Computed values

Crystal, Symmetry, Case, Functional, Remark, Result
"AlN(0001) with a mixed termination of 75% Al–NH2 and 25% Al–NH3, after Br replaces 3.0 × 10¹⁴ NH2 per cm²", -, "removal of one surface atom as AlBr3(g), A = 1.00 nm² per surface cell", r2SCAN+rVV10, "not checked against measurements; a rebuilt layer, which a real surface needn't reach; an upper bound; the polar slab has an unscreened field", "lowest removal energy found among the sites, with any ligands supplied by the surface 5.99 eV"
the reaction PF3* → PF2* + F* on Rh(211), -, -, RPBE//rev-vdW-DF2, not checked against measurements, "reaction energy E_rxn, non-interacting separate adsorbates -0.03 eV"
gas-phase dissociation SiF2(OiPr)⁻ → SiF2 + OiPr⁻, -, -, ωB97M-V//ωB97X-D3(BJ), not checked against measurements, dissociation energy at 0 K 3.18 eV
Ru(0001) with a (2×2) overlayer of 0.25 ML O in hcp hollow sites, -, "reaction aniline → NHPh* + H* (by N-H scission, on the surface's metal atoms), 10 Pa gas pressure, 1.01 nm² cell", transition-state theory on rev-vdW-DF2//r2SCAN+rVV10, this method missed its lab check on sticking probabilities; assumes that the H is carried off; with estimated vibrations, "log10(r_net / s⁻¹) per site at 150 °C, competing reactions neglected -2.4; log10(r_net / s⁻¹) per site at 250 °C, competing reactions neglected 0.2; log10(r_net / s⁻¹) per site at 350 °C, competing reactions neglected 0.4; log10(r_net / s⁻¹) per site at 450 °C, competing reactions neglected 0.2"
amorphous In-Ga-Zn oxide (In:Ga:Zn = 5:1:3), -, "In atom (bonded to 6 O; 3.95 Å from the defect) at an O vacancy (charge 0; the missing O was bonded to 1 Ga and 2 Zn; nearest metals Ga at 1.6 Å, Zn at 1.7 Å, Zn at 1.8 Å, In at 3.0 Å and Ga at 3.4 Å)", HSE06 on r2SCAN geometries, "such values missed their lab check, which had only other elements; a learned potential made the glass", ¹¹⁵In NMR quadrupolar coupling parameter C_Q -140 MHz
amorphous SiO2 surface bearing 4.1 OH groups per nm², -, "reaction [C4H7O2]* + MoCl5 → Cl* + [C4H7O2]MoCl4 at a full inhibitor layer of butanoic acid (bound by nPrCOOH + OH* → C4H7O2* + H2O; 3.4 per nm²), less one molecule per cell,, 10 Pa gas pressure, 1.45 nm² cell", transition-state theory on r2SCAN+rVV10, not checked against measurements; one patch of a glass that a learned potential made; the slab has a lower form; with estimated vibrations, "log10(r_net / s⁻¹) per site at 250 °C, competing reactions neglected -8.3; log10(r_net / s⁻¹) per site at 400 °C, competing reactions neglected -6.6; log10(r_net / s⁻¹) per site at 550 °C, competing reactions neglected -5.5"
bare α-Al2O3(0001), -, "Ge atom (in Cl3Ge; bonded to 3 Cl, and to O of the surface) of reacted GeCl4 (split into Cl3Ge (on Al and O) and Cl (on Al)), coverage 0.73 per nm²", PBEsol ΔSCF on r2SCAN+rVV10 geometries, "its lab check passed, but had no case like this; a 3p hole stands in for the 3d one; other products may be lower; less sure, as electrons probably drifted into a level that the hole pulls down", "Ge 3d5/2 core-level binding energy (CLBE, from the surface's pre-adsorption vacuum level, aligned to one measured peak) 37.94 eV"
zinc-blende SiGe, "F-43m, no. 216", "germanium–silicon divacancy, an ordered alloy, charge +1, spin 1/2, about Cs symmetry, nucleus: Si with 4 Ge at 2.40 Å, 11.74 Å from the atom with the most spin", DD-PBE0 on HSE06 geometries, -, spin density integrated over the atom's Voronoi cell 0.008 electrons
an O vacancy near the interface of amorphous Al2O3 on amorphous InGaZn4O7, -, "4.1 Å into the amorphous Al2O3 from interface 1, at a site bonded to 3 Al, Fermi level at the VBM of amorphous InGaZn4O7, against O2 molecules", HISS, one site in one model; not checked against measurements, ΔH_f (q = +1) 2.78 eV
β-Si3N4(0001) with 6.0 OH/nm² and 6.0 NH/nm², -, "reaction O-H* + Ru(acac)3 → O-Ru(acac)2* + Hacac (Ru(acac)3 = tris(acetylacetonato)ruthenium), 10 Pa gas pressure, 1.50 nm² cell", transition-state theory on optB88-vdW//r2SCAN+rVV10, "not checked against measurements; a lower, reacted state exists; the slab has a lower form", "E_a for desorption of the gaseous product (Arrhenius, 250 °C) 1.37 eV; log10(k_des/s⁻¹) of the gaseous product at 250 °C 6.0"
low-density a-InGaZnO4 model with ρ = 5.24 g·cm⁻³, -, "O vacancy (charge +1; the missing O was bonded to 1 In, 1 Ga and 2 Zn; nearest metals In at 1.9 Å, Zn at 2.3 Å, Zn at 2.4 Å, Ga at 2.7 Å and Zn at 3.6 Å)", HSE06 on r2SCAN geometries, not checked against measurements; a learned potential made the glass; this form is never the stable one in HSE06, "overall ESR hyperfine broadening from In, Ga and H nuclei (standard deviation σ) 609.4 mT; rms EPR linewidth ΔB_rms (whole pattern, In, Ga and H hyperfine structure, top-contributing nucleus left out) 17.8 mT; participation ratio (PR) of the spin density as a fraction of a roughly 170-atom cell 0.025"
a Si dangling bond (backed by two Ge and one Si) near the interface of HfO2/SiO2 on Si0.75Ge0.25(001) strained to Si, -, "0.6 Å into the Si0.75Ge0.25 from interface 4, the lower (001) face of Si0.75Ge0.25 against SiO2, total charge 0, reaction: Si-H + H′2 → Si-H′ + HH′", HISS + transition-state theory with a kT/h prefactor, "one path at one site in one model; more than one step, with one saddle converged; the same calculation in HSE06 missed its lab check", "lg(k_f/s⁻¹), ZPE-corrected, at 125 °C -25.7; lg(k_f/s⁻¹), ZPE-corrected, at 400 °C -9.7; log10 of the ZPE-corrected reverse rate constant in s⁻¹ at 125 °C -25.7; log10 of the ZPE-corrected reverse rate constant in s⁻¹ at 400 °C -9.7"
Lu-substituted GaN in the rocksalt structure (Lu cation-site fraction 25%), -, "zero stress, one Ga36Lu12N48 special quasirandom structure (SQS)", HSE06 on r2SCAN+rVV10 geometries, this method missed its lab check, theoretical VBM–CBM gap (counting any defect levels) 2.5 eV
"amorphous mixed oxide of indium, gallium and zinc in the atomic proportions 3:1:2", -, "O atom (bonded to 1 In, 1 Ga and 2 Zn; 2.76 Å from the defect) at an O vacancy holding one H (charge +1; as H on metal; the missing O was bonded to 2 In and 2 Zn; nearest metals Zn at 1.8 Å, In at 2.1 Å, In at 2.5 Å, Zn at 2.6 Å and In at 3.1 Å)", r²SCAN, "not checked against measurements; a learned potential made the glass; without the cell's charged background, about 0.2 eV higher per unit of positive charge; with the core hole its sign may differ", initial-state contribution to the O 1s binding energy shift from the average over O atoms in the defect-free film 0.35 eV; change in the atom's initial-state O 1s binding energy on introducing the defect 0.04 eV
sigma-5 (310)[001] symmetric tilt grain boundary in fcc Cu with Mg impurity, -, solute coverage of one atom per 0.81 nm², GGA-PBEsol, only its sign in r2SCAN was checked against measurements, "Δ(2γ_int) per solute atom in the Rice-Wang model, solute in the as-cleaved position (negative = embrittling) 0.16 eV"
SiGe (space group F-43m) doped with Ga to 1.5×10²¹ cm⁻³ (6.25% substitution of Ge), -, "ordered alloy, periodic dopants in charge state q = 0, undoped lattice parameters from r2SCAN, w/o SOC", LAK on r2SCAN geometries, the same calculation in HSE06 missed its lab check, "theoretical band-gap change ΔE_g for jellium hole doping of the pure host to the same carrier concentration 0.030 eV; m*_h,opt of the undoped host at matched carrier density with jellium compensation 0.365 m_0; unscreened ħω_p (undoped host, same hole concentration in jellium) 2.35 eV"
the gas-phase dissociative ionization e⁻ + Sc(OMe)3 → Sc(OMe)2⁺ + OCH3 + 2 e⁻, -, -, ωB97M-V//ωB97X-D3(BJ), not checked against measurements, thermochemical threshold at 0 K 10.51 eV
gas-phase abstraction pathway from ZnCl2 + CH3 to ZnCl + CH3Cl, -, -, ωB97M-V//ωB97X-D3(BJ), -, enthalpy change of the reaction at 298 K 73.1 kJ/mol; free enthalpy of reaction Δ_rG at 100 °C and 1 bar 69.7 kJ/mol; free enthalpy of reaction Δ_rG at 200 °C and 1 bar 69.0 kJ/mol; free enthalpy of reaction Δ_rG at 300 °C and 1 bar 68.6 kJ/mol; free enthalpy of reaction Δ_rG at 400 °C and 1 bar 68.3 kJ/mol
bare Mo(110), -, "N atom (in C6H16NSi; bonded to 2 C and Si) of reacted SiH3(NiPr2) (split into C6H16NSi (on Mo) and H (on Mo)), coverage 0.89 per nm²", r2SCAN ΔSCF on r2SCAN+rVV10 geometries, "its lab check passed, but had no case like this; other products may be lower", "N 1s BE (vs. E_F, one-point calibration to experiment) 397.94 eV"
"Al(CH3)2 adsorbed on (110)-oriented, Al/Ni-terminated NiAl after prior adsorption of 8.5 CO per nm²", -, lateral cell area: 0.94 nm², rev-vdW-DF2, -, longest Al-C bond length in the adsorbate 1.95 angstrom; intramolecular C–H bond length of the adsorbed species 1.10 angstrom
SrRuO3/t-BaTiO3 (P4mm)/SrRuO3 (001) junction with SrO-terminated electrodes at zero bias (short circuit), -, "17 cation planes thick, ending in TiO2, cubic perovskite SrRuO3 strained to fit the film, abrupt single-domain model, with Al in place of all the outermost cations at its top interface, polarized toward the top interface, at the interface that the polarization points away from", r2SCAN+rVV10, not checked against measurements, 2D density of Ti(film)···Sr(electrode) close contacts 25.4 per nm²; d_min(Ti_film–Sr_electrode) 3.40 angstrom; mean separation of film Ti and electrode Sr atoms in contact across the interface 3.40 angstrom; 2D density of Ba(film)···Sr(electrode) close contacts 6.4 per nm²; d_min(Ba_film–Sr_electrode) 3.91 angstrom; mean separation of film Ba and electrode Sr atoms in contact across the interface 3.91 angstrom
the gas-phase dissociative ionization e⁻ + CH2FCHF → CH2FCF + H⁺ + 2 e⁻, -, "parent molecule: 1,2-difluoroethyl radical", PBE0-D3(BJ)//ωB97X-D3(BJ), not checked against measurements, thermochemical threshold at 0 K 17.62 eV
TS3 structure on the aqueous-phase pathway for Si–O scission of Si(OSiH3)F2-OSiH3 (a molecular model of SiO2) by the HF2⁻ anion, -, "3 further explicit waters, etchant at 1 mol/L, associative path; at this point: Si-O breaks", ωB97M-V/SMD//B3LYP-D4, -, Wiberg bond index (WBI) for the Si-O bond to the departing group 0.06; IAO charge on the central Si atom 2.02 e; IAO charge on the leaving O -0.91 e
reaction Ir(CH2CHCH2)(CO)3(g) + 2 Al(CH3)2Cl(g) → IrAl(s) + Al(CH3)Cl2(g) + CH3CHCH2(g) + 3/2 C2H2(g) + 3 CO(g) + 5/2 H2(g), -, -, rev-vdW-DF2, "this method missed its lab check, putting depositions too far uphill", ΔE_rxn (electronic) 4.46 eV; Gibbs free energy of reaction at 200 °C and 1 bar partial pressure of each gas 0.25 eV; Gibbs free energy of reaction at 300 °C and 1 bar partial pressure of each gas -0.49 eV; Gibbs free energy of reaction at 400 °C and 1 bar partial pressure of each gas -1.23 eV